## SiFN(CH₃)₂* → SiN(CH₃)₂* + F* on the Si-terminated CoSi₂(111) surface
RPBE//rev-vdW-DF2 results
activation barrier from the adsorbed reactant: 0.61 eV

## reaction Ru(Me-amd)2* → Ru(CH3NC(CH3)NCH2)(Me-amd)* + H* on Al-terminated RuAl(100), Me-amd: N,N'-dimethylacetamidinate
r2SCAN+rVV10//rev-vdW-DF2 results
remark: the same calculation in rev-vdW-DF2 missed its lab check; the barrier may be too low, as DFT didn't follow the whole path
activation barrier from the adsorbed reactant: 1.79 eV

## elementary step Al(CH₃CH(CH₂)CH₃)Br* → Br* + Al(CH₃CH(CH₂)CH₃)* on the Al/Sc termination of Al₃Sc(111)
optB88-vdW//rev-vdW-DF2 results
remark: the same calculation in rev-vdW-DF2 missed its lab check
activation barrier from the adsorbed reactant: 0.11 eV

## SiHCl₃* → SiHCl₂* + Cl* on the Mo/Si-terminated (110) surface of tetragonal MoSi₂
RPBE//rev-vdW-DF2 results
activation barrier from the adsorbed reactant: 0.20 eV
energy of the transition state relative to the gas-phase reactant: -0.48 eV

## reaction Mo((CH3)3CN)2(N(CH3)2)(NH3)* → Mo((CH3)3CN)2(N(CH3)2)* + NH3* on Mo/N-terminated β-Mo2N(001)
r2SCAN+rVV10//rev-vdW-DF2 results
remark: the same calculation in rev-vdW-DF2 missed its lab check; the program warned about an electronic state; the barrier may be too low, as DFT didn't follow the whole path
activation barrier from the adsorbed reactant: 0.09 eV

## the reaction NH2N* → NHN* + H* on Ir(111)
rev-vdW-DF2 results
remark: this method missed its lab check
activation barrier from the adsorbed reactant: 1.04 eV

## the reaction CH3OH* → CH2OH* + H* on Ru(10-11)
RPBE//rev-vdW-DF2 results
activation barrier from the adsorbed reactant: 0.74 eV
energy of the transition state relative to the gas-phase reactant: 0.51 eV

## the reaction SiH2CH3* → CH3* + SiH2* on Si-terminated C49-TiSi2(021) (axes a < c < b)
r2SCAN+rVV10//rev-vdW-DF2 results
remark: the same calculation in rev-vdW-DF2 missed its lab check
activation barrier from the adsorbed reactant: 1.48 eV

## the reaction MoF4* → MoF3* + F* on Mo(321)
r2SCAN+rVV10//rev-vdW-DF2 results
remark: the same calculation in rev-vdW-DF2 missed its lab check
activation barrier from the adsorbed reactant: 0.17 eV

## AlH₃F* → AlH₂F* + H* on the Al-terminated Al₃Ti(110) surface
rev-vdW-DF2 results
remark: this method missed its lab check
activation barrier from the adsorbed reactant: 0.02 eV

## SiH₂OCH₃* → SiHOCH₃* + H* on the Si-terminated TaSi₂(101̄2) surface
optB88-vdW//rev-vdW-DF2 results
remark: the same calculation in rev-vdW-DF2 missed its lab check; the surface itself rearranges
activation barrier from the adsorbed reactant: 0.37 eV

## reaction Rh(cod)(Cp)* → Rh(cod)* + (Cp)* on Rh(111) precovered with 5.1 O per nm², 1.57 nm² cell, cod: 1,5-cyclooctadiene
RPBE//rev-vdW-DF2 results
remark: the saddle is mainly another motion than the bond's breaking; the reactant is unbound in this method, so this means little
activation barrier from the adsorbed reactant: 0.60 eV

## Ti(NH₃)Cl₄* → TiCl₄* + NH₃* on N/Ti-terminated TiN(100)
optB88-vdW//rev-vdW-DF2 results
remark: the same calculation in rev-vdW-DF2 missed its lab check; only an estimate, as no saddle converged
activation barrier from the adsorbed reactant: 0.89 eV

## CH₃F* ⟶ CH₃* + F* at the Si-terminated (011) facet of PtSi (lattice constants b < a < c)
RPBE//rev-vdW-DF2 results
activation barrier from the adsorbed reactant: 0.54 eV
energy of the transition state relative to the gas-phase reactant: 0.62 eV

## dissociation of adsorbed Rh(C₂H₅)F₂ into adsorbed Rh(C₂H₅)F and F on the Al/Rh-terminated RhAl(110) surface
optB88-vdW//rev-vdW-DF2 results
remark: the same calculation in rev-vdW-DF2 missed its lab check
activation barrier from the adsorbed reactant: 0.41 eV

## the reaction CHC* → CH* + C* on Ni/Si-terminated NiSi(010) (axes b < a < c)
optB88-vdW//rev-vdW-DF2 results
remark: the same calculation in rev-vdW-DF2 missed its lab check; the saddle has no imaginary mode on a rigid slab; the barrier may be too low, as DFT didn't follow the whole path
activation barrier from the adsorbed reactant: 0.85 eV